{"compound": "Rb2CaNiF6", "space_group": "Fm-3m", "method": "LDA", "largest spin moment on one atom [μB]": 1.669}
{"compound": "Cs2LiFeCl6", "system": "(110)-oriented slab, about 14 Å thick", "method": "r2SCAN", "remark": "not the ground state", "largest spin moment on one atom [μB]": 4.046}
{"compound": "MgV2O2F6", "space_group": "C2", "method": "LDA", "largest spin moment on one atom [μB]": 1.010}
{"compound": "(110)-oriented Ru2CoNi2Al5 surface", "space_group": "P4/mmm", "system": "4.2 Å film", "method": "PBEsol+SOC", "largest spin moment on one atom [μB]": 0.420, "largest orbital moment on one atom, in size [μB]": 0.029}
{"compound": "PuCl3", "space_group": "P63/m", "method": "HSE06", "largest spin moment on one atom [μB]": 4.779}
{"compound": "eldfellite (NaFeS2O8)", "method": "r2SCAN", "remark": "not the ground state", "largest spin moment on one atom [μB]": 4.089}
{"compound": "H2MnP2O7", "space_group": "C2/c", "method": "TASK", "largest spin moment on one atom [μB]": 4.683}
{"compound": "Pu4S3OF4", "space_group": "I-42m", "method": "PBEsol", "remark": "doubtful: the result may have an error that comes from the set-up or the analysis", "largest spin moment on one atom [μB]": 4.438}